DFT results

r2SCAN+rVV10//rev-vdW-DF2 run on the reaction MoI* + H* → Mo* + HI* on Si-terminated Mo3Si(110) (remark: this method puts whole depositions too far uphill) finished: ΔE_rxn (species adsorbed separately) = 1.87 eV
rev-vdW-DF2 run on Langmuir–Hinshelwood step cyclo[C(CCH₂)CHCH(O)CHCH](a) + O(a) → cyclo[C(CCH)CHCH(O)CHCH](a) + OH(a) over Ru(101̄1) (remark: not checked against measurements) finished: ΔE_rxn (species adsorbed separately) = 0.21 eV